Calculated properties

PBEsol predicts that Sr substituting for K in RbK2I3 (Immm) (1 in 10) (remark: doubtful: it relaxed to a cell whose proportions differ from the given one's by over 8%) has a substitution energy of 1.1 eV.
HSE06 predicts that Sn substituting for Sb (next to 4 In) in In5AlP3Sb3 (Cm) (1 in 9) has a calculated occupied-unoccupied gap of 0.000 eV.
PBEsol predicts that the (101) surface plane of CoRh (P4/mmm) (thickness t = 10.5 Å) has a magnetic moment of 1.1 μB/atom.
r²SCAN gives the (100) surface plane of RuCeSi<sub>3</sub> (I4mm) (thickness t = 8.3 Å) a WF of 4.1 eV.
r²SCAN predicts that Sn replacing Sb in ZnCoSb (F-43m) (1/8 substitution) has a substitution energy of 0.3 eV.
r²SCAN gives the (001) surface plane of CoHfSi<sub>2</sub> (Cmcm) (thickness t = 5.8 Å) a mean nearest-neighbour distance of 2.357 Å, a z<sub>max</sub> − z<sub>min</sub> of the slab's atomic positions of 4.113 Å and a minimum nearest-neighbour distance of 2.179 Å.
MACE-MPA-0 (machine-learned potential) predicts that Si replacing Al (next to 6 Al, 6 Ni and 2 Pt) in Al<sub>3</sub>Ni<sub>2</sub>Pt (Pmmm) (1/12 substitution) has a substitution energy of 0.7 eV.
MACE-MPA-0 (machine-learned potential) gives GaSc<sub>5</sub>Te<sub>4</sub> (I4/m) (remark: without LO-TO splitting) a highest Γ-point phonon frequency of 201 cm⁻¹.
r²SCAN predicts that the (110) surface plane of PdRu<sub>4</sub>Si<sub>5</sub> (P4/mmm) (thickness t = 6.2 Å) has a γ<sub>surf</sub> of 1.4 J/m2.
PBEsol gives the (010) surface plane of InCdAgS<sub>3</sub> (Cm) (thickness t = 6.1 Å) an IP of 5.6 eV.
HSE06 gives Sc8GaB18 (C2/m) (close pair) (remark: doubtful: it includes the strain energy of another functional's geometry) a defect pairing energy (negative when pairing is favourable) of 0.060 eV.
HSE06 predicts that GaAuSe<sub>2</sub> (Cc) has a calculated largest spacing between adjacent energy levels near the Fermi level of 1.756 eV and a calculated occupied-unoccupied gap of 1.756 eV.
PBEsol+DMFT predicts that the (111) surface plane of MnCs<sub>2</sub>Br<sub>6</sub> (Fm-3m) (thickness t = 12.2 Å) has a maximum PM-phase persistent d-shell moment of 3.442 μ_B and a largest instantaneous d-shell magnetic moment of 3.643 μ_B.
BEEF-vdW predicts that Re replacing Cu in orthorhombic CuSrO<sub>2</sub> (1/8 substitution) has an electronic density of states near the Fermi level (within about 0.4 eV) of 0.237 states/eV per atom, a spin polarization around the Fermi energy of 16.69 %, a total spin moment m<sub>s</sub> of the cell of 0.755 μ_B and a largest atomic spin magnetic moment of 0.773 μ_B.
HSE06 gives AuBaO<sub>2</sub> (P6<sub>3</sub>/mmc) (remark: doubtful: it includes the strain energy of another functional's geometry) a formation enthalpy of -1.2 eV per atom.
r²SCAN gives the (001) surface plane of Zn<sub>2</sub>Pd<sub>8</sub>As (Immm) (thickness t = 6.6 Å) a mean nearest-neighbour distance of 2.538 Å, a z<sub>max</sub> − z<sub>min</sub> of the slab's atomic positions of 4.831 Å and a minimum nearest-neighbour distance of 2.413 Å.
r²SCAN gives a neutral La vacancy (17-fold site) in Mg4La2RhAg (Amm2) (32-atom cell, from the pure elements) an energy of formation of 2.8 eV.
GAM predicts that Ni<sub>8</sub>Co<sub>3</sub>Fe (P-31m) (remark: doubtful: it includes the strain energy of another functional's geometry) has a formation enthalpy of 0.0 eV per atom.
LDA predicts that As replacing Si in SrSi<sub>2</sub> (P4<sub>3</sub>32) (1/16 substitution) (remark: doubtful: it includes the strain energy of another functional's geometry) has a substitution energy of -0.1 eV.
PBEsol predicts that Ga<sub>2</sub>Ni<sub>2</sub>Ca (I4/mmm) (remark: without LO-TO splitting) has a highest Γ-point phonon frequency of 243 cm⁻¹.
SevenNet-l3i5 (machine-learned potential) predicts that a neutral Ca-on-In antisite in Ca2OsInO6 (P21/c) (40-atom cell, from the pure elements) (remark: not the ground state) has an energy of formation of -3.3 eV.
PBEsol gives Sc<sub>2</sub>O<sub>3</sub> (R-3c) a formation enthalpy of -3.6 eV per atom. In the lab, Sc2O3 (Ia-3) shows a formation enthalpy of -1906.7 kJ/mol, or -3.9523 eV/atom (298 K).
r2SCAN+SOC gives AuPtNb<sub>10</sub> (P-1) a formation enthalpy of -0.2 eV per atom.
HISS gives the (110) surface plane of Rb<sub>2</sub>TeO<sub>2</sub>F<sub>4</sub> (C2/m) (thickness t = 20.7 Å) an IP of 7.7 eV.
r²SCAN predicts that In substituting for Ag in Au3Ag2Sn2 (C2/m) (1 in 8) has an electronic density of states near the Fermi level (within about 0.4 eV) of 0.304 states/eV per atom.
PBEsol gives AlCu<sub>2</sub>Co<sub>2</sub> (I4/mmm) a bulk modulus B<sub>0</sub> of 186 GPa.
PBEsol gives Al<sub>2</sub>In<sub>3</sub>NP<sub>4</sub> (Cm) a lowest q = 0 optical phonon frequency ν<sub>opt</sub> (minus sign if imaginary) of 58.87 cm⁻¹.
PET-OMAD-S+D3(BJ) (machine-learned potential) gives TlCs<sub>2</sub>Cl<sub>5</sub> (I4mm) a Hill shear modulus of 4.22 GPa, a modulus of elasticity (Hill average) of 11.51 GPa, a C11 of 19.08 GPa, a C12 of 10.21 GPa, a C13 of 12.65 GPa and a C33 of 19.38 GPa.
rev-vdW-DF2 gives a neutral Ga vacancy in Al<sub>2</sub>GaPt<sub>4</sub>Y (R-3m) (32 atoms per supercell, pure elements as reference) (remark: doubtful: it includes the strain energy of another functional's geometry) an energy of formation of 1.2 eV.
PBEsol predicts that Mn replacing Si (site 1 of 2) in α-Si<sub>3</sub>N<sub>4</sub> (1/24 substitution) has a total spin moment m<sub>s</sub> of the cell of 3 μ_B and a largest atomic spin magnetic moment of 2.328 μ_B.
r²SCAN predicts that Hf replacing La in Al<sub>2</sub>ZnLaSi (I4mm) (1/9 substitution) has an electronic density of states near the Fermi level (within about 0.4 eV) of 0.442 states/eV per atom.
HSE06 predicts that the (11-20) surface plane of CuMgP (P6<sub>3</sub>mc) (thickness t = 11.8 Å) has an E<sub>vac</sub> − E<sub>CBM</sub> of 2.7 eV.